Computed values

Within harmonic transition-state theory on rev-vdW-DF2, the reaction Mo(CH2CHCH2)Cp(CO)2* → Mo(CH2CHCH)Cp(CO)2* + H* on Mo(110) precovered with 11.4 O per nm² (periodic surface cell of 1.75 square nanometres) (remark: this method missed its lab check on clean surfaces' barriers; the layer has a lower arrangement that the search missed; the layer rearranges into a higher form than its reference, and a lower one may exist; may be too fast, as any rise to the separated fragments isn't counted) is found to have a log10 of the reactive sticking coefficient at 300 °C, neglecting site blocking by the layer of 0.0.
Within harmonic transition-state theory on rev-vdW-DF2, the reaction Ru(dmpd)2* → Ru(dmpd)* + dmpd* on Ru(0001) precovered with 5.0 H per nm² (1.59 nm² cell, dmpd: 2,4-dimethylpentadienyl) (remark: this method missed its lab check on clean surfaces' barriers; the barrier may be far too high, as the path may not begin at the reactant's lowest pose; the search may have missed a lower arrangement of the layer; any barrier to entering the layer is left out; DFT didn't follow the whole path; the saddle is mainly another motion than the bond's breaking; may be too fast, as any rise to the separated fragments isn't counted) is found to have a log10 of the reactive sticking coefficient at 300 °C, neglecting site blocking by the layer of -0.2.
the reaction Rh(cod)(Cp)* → Rh(cod)* + (Cp)* on Rh(111) precovered with 7.6 O per nm² (1.57 nm² cell, cod: 1,5-cyclooctadiene) was studied in harmonic transition-state theory on RPBE//rev-vdW-DF2 (remark: the layer has a lower arrangement that the search missed; the search may have missed a lower arrangement of the layer; the path may rise further; any barrier to entering the layer is left out; only an estimate, as no saddle converged; may be too fast, as any rise to the separated fragments isn't counted), where its log10 of the reactive sticking coefficient at 300 °C, neglecting site blocking by the layer equals -15.1.
the reaction Ir(EtCp)(chd)* → Ir(chd)* + (EtCp)* on Ir(211) precovered with 5.5 H per nm² (1.82 nm² cell, chd: 1,3-cyclohexadiene) was studied in harmonic transition-state theory on optB88-vdW//rev-vdW-DF2 (remark: the same calculation in rev-vdW-DF2 missed its lab check on clean surfaces' barriers; may be too fast, as any rise to the separated fragments isn't counted), where its log10 of the reactive sticking coefficient at 300 °C, neglecting site blocking by the layer equals 0.0.
the reaction Al(CH3CH(CH2)CH3)3* → Al(CH3CH(CH2)CH3)2* + CH3CH(CH2)CH3* on Al/Sc-terminated Al3Sc(111) precovered with 2.0 (MeCp) per nm² (2.03 nm² cell) was studied in harmonic transition-state theory on rev-vdW-DF2 (remark: this method missed its lab check on clean surfaces' barriers; the surface itself rearranges; any barrier to entering the layer is left out; may be too fast, as any rise to the separated fragments isn't counted), where its log10 of the reactive sticking coefficient at 300 °C, neglecting site blocking by the layer equals -0.4.